First-principles data

PET-OMat-S (machine-learned potential) predicts that Pb₂Sn₂S₂TeSe (Pc) (2/2 superlattice) has a bulk modulus B of 32 GPa.
MACE-MPA-0 (machine-learned potential) gives LaYH₂O₄ (P1̄) (2/2 superlattice) a GH of 44.36 GPa, a Young's modulus (Voigt–Reuss–Hill average) of 115.4 GPa, a Poisson's ratio (Voigt–Reuss–Hill average) of 0.301, a longitudinal wave speed cL in a polycrystal of 5.649 km s⁻¹, a polycrystalline shear wave velocity of 3.014 km s⁻¹ and a Debye temperature from elastic constants of 432.1 K.
PBE+D3(BJ) gives HfZrCl8 (P2) (1 + 1 superlattice) (remark: doubtful) a CBM effective mass of 6.63 m₀.
SevenNet-0 (machine-learned potential) gives ordered PbGe₀.₅Si₀.₅ (P4̄m2) a bulk modulus B of 43 GPa.
SevenNet-l3i5 (machine-learned potential) gives PtPdGe2 (Pmn21) a GH of 24.76 GPa, a Young's modulus (Voigt–Reuss–Hill average) of 69.53 GPa and a highest zone-center phonon frequency of the computed cell of 210.5 cm⁻¹.
DFT-PBEsol gives MgCdZn₂S₄ (P3m1) (2/2 superlattice) a theoretical band gap of 1.52 eV.
DFT (LDA) gives a sheet of CdF2 (two layers, turned 180°, F over Cd) an interlayer binding energy Eb of the two sheets of 0.518 J/m2.
DFT-PBEsol predicts that Fe2Co2PdPtNi2 (Pmmm) (1 + 1 superlattice) has a Pt–neighbour distance averaged over the 12 closest atoms of 2.561 angstrom.
PBE+D3(BJ) gives a freestanding sheet of tin dioxide (SnO₂) (2L, θ = 180°, O atop O) a cell parameter a of 3.213 angstrom, a mean NN distance of 2.115 angstrom, a vertical height h between the lowest and highest atoms of 7.238 angstrom and a vertical separation of the two layer centers of 5.203 angstrom.
PET-MAD-S 1.6 (machine-learned potential) gives Ba₂Ag₂BiAs (P3̄m1) (2/2 superlattice) a GH of 26.26 GPa, a Young's modulus (Voigt–Reuss–Hill average) of 64.99 GPa, a Poisson's ratio (Voigt–Reuss–Hill average) of 0.237, a longitudinal wave speed cL in a polycrystal of 3.299 km s⁻¹, a polycrystalline shear wave velocity of 1.936 km s⁻¹ and a Debye temperature from elastic constants of 204.3 K.
SevenNet-l3i5+D3(BJ) (machine-learned potential) predicts that In2AlGaO6 (P-6m2) (1 + 1 superlattice) has a GH of 77.41 GPa, a Young's modulus (Voigt–Reuss–Hill average) of 202.8 GPa, a highest zone-center phonon frequency of the computed cell of 691.7 cm⁻¹, a Poisson's ratio (Voigt–Reuss–Hill average) of 0.310, a longitudinal wave speed cL in a polycrystal of 6.763 km s⁻¹ and a polycrystalline shear wave velocity of 3.551 km s⁻¹.
DFT-PBE predicts that Cs₂Ca₂Br₃Cl₃ (P6̄m2) (1/1 superlattice) has a crystallographic density Dx of 3.041 g/cm3, a mean NN distance of 3.025 angstrom, a cell parameter a of 7.835 angstrom, a lattice constant c of 7.107 angstrom, a Br–neighbour distance averaged over the 2 closest atoms of 2.904 angstrom and a Cl–neighbour distance averaged over the 2 closest atoms of 2.740 angstrom.
HSE06@PBE gives Zn2SeS (P3m1) (2 + 2 superlattice) a theoretical band gap of 2.58 eV.
DFT-PBEsol predicts that NbMoNi₆ (Pmm2) (1/1 superlattice) has a mean density of states in a window of roughly ±0.4 eV centred on EF of 0.772 states/eV per atom.
DFT-PBE gives a freestanding sheet of tin disulfide (SnS₂) (bilayer, one layer rotated by 180°, S directly above Sn) a theoretical lowest direct band-gap energy E_dir of 1.671 eV.
DFT (LDA) predicts that a freestanding sheet of vanadium disulfide (VS₂) (bilayer, one layer rotated by 180°, S directly above V) has a magnetization M of 0.11 Bohr magnetons per atom.
MACE-MPA-0 (machine-learned potential) predicts that HfTaNb₂C₄ (P6̄m2) (1/1 superlattice) has a GH of 80.64 GPa, a Young's modulus (Voigt–Reuss–Hill average) of 220.6 GPa, an elastic stiffness constant C11 of 393.9 GPa, an elastic stiffness constant C12 of 321.0 GPa, an elastic stiffness constant C13 of 140.5 GPa and an elastic stiffness constant C33 of 514.6 GPa.
DFT-PBEsol predicts that Sb (P6/mmm) has a mean density of states in a window of roughly ±0.4 eV centred on EF of 0.552 states/eV per atom.
DFT-PBE gives VWSi₂C₄ (P3m1) (2/2 superlattice) a mean density of states in a window of roughly ±0.4 eV centred on EF of 0.485 states/eV per atom.
DFT-HSE06 gives KTlTeCl₆ (R3̄m) (2/2 superlattice) a theoretical band gap of 3.06 eV.
DFT (LDA) gives MoWSSe3 (P3m1) (2 + 2 superlattice) a directionally averaged hole effective mass (harmonic mean) of 0.891 m₀.
PBE+D3(BJ) predicts that a freestanding sheet of zirconium ditelluride (ZrTe₂) (parallel-stacked bilayer, Te on top of Zr) has a mean density of states in a window of roughly ±0.2 eV centred on EF of 0.320 states/eV per atom and an interlayer binding energy Eb of the two sheets of 0.440 J/m2.
rev-vdW-DF2 predicts that a freestanding sheet of boron phosphide (BP) (bilayer, 180° twist, B above a hollow site) has a VBM depth below vacuum of 4.86 eV.
SCAN gives SnGe₃TeSe₂S (Pm) (2/2 superlattice) a theoretical band gap of 0.43 eV.